Simulation summary

Task: estimate the r2SCAN+U result for Mn₃Ga₂O₈ [C2/m, #12].
Answer: O 2p electron count per atom (filled states) 5.0 and centre of gravity of the occupied O 2p states with respect to the top of the valence band -3.55 eV

Q: What does r2SCAN+rVV10 give for La₂Pt₂Te [I4/mmm, #139]?
A: The Te 5s electron count per atom (filled states) is 1.7, the centre of gravity of the occupied Te 5s states with respect to the Fermi energy is -11.81 eV, the Te 5p electron count per atom (filled states) is 4.5 and the centre of gravity of the occupied Te 5p states with respect to the Fermi energy is -3.42 eV.

Task: estimate the r2SCAN+rVV10 result for NH₄ReCl₆ [C2/c, #15].
Answer: N 2p electron count per atom (filled states) 4.2, centre of gravity of the occupied N 2p states with respect to the Fermi energy -8.62 eV, H 1s electron count per atom (filled states) 0.4, centre of gravity of the occupied H 1s states with respect to the Fermi energy -8.62 eV, Re 5d electron count per atom (filled states) 4.8 and centre of gravity of the occupied Re 5d states with respect to the Fermi energy -3.85 eV

Q: What does DFT (r2SCAN) give for Ti₃Mn₂RuSi₃ [Amm2, #38]?
A: The Si 3p electron count per atom (filled states) is 3.1 and the centre of gravity of the occupied Si 3p states with respect to the Fermi energy is -3.66 eV.

Q: What does DFT (r2SCAN) give for Eu₆RuO₁₂ [R3̄, #148]?
A: The O 2p electron count per atom (filled states) is 4.8 and the centre of gravity of the occupied O 2p states with respect to the Fermi energy is -2.48 eV.

Q: What does DFT (r2SCAN) give for Bi2PdAuO6 [P21/c]?
A: The Au 5d electron count per atom (filled states) is 8.9, the centre of gravity of the occupied Au 5d states with respect to the top of the valence band is -4.61 eV, the O 2p electron count per atom (filled states) is 4.9 and the centre of gravity of the occupied O 2p states with respect to the top of the valence band is -3.78 eV.

Task: estimate the r2SCAN+rVV10 result for ErBiCl₆ [C2, #5].
Answer: Er 5d electron count per atom (filled states) 1.7, Bi 6s electron count per atom (filled states) 2.0, centre of gravity of the occupied Bi 6s states with respect to the top of the valence band -8.60 eV, Bi 6p electron count per atom (filled states) 1.8, Cl 3p electron count per atom (filled states) 5.4 and centre of gravity of the occupied Cl 3p states with respect to the top of the valence band -1.62 eV

Task: estimate the DFT (r2SCAN) result for CsZnBP₂O₈ [P1̄, #2].
Answer: Cs 5p electron count per atom (filled states) 6.0, centre of gravity of the occupied Cs 5p states with respect to the top of the valence band -5.64 eV, Zn 3d electron count per atom (filled states) 9.9, centre of gravity of the occupied Zn 3d states with respect to the top of the valence band -3.51 eV, B 2p electron count per atom (filled states) 1.1 and centre of gravity of the occupied B 2p states with respect to the top of the valence band -6.75 eV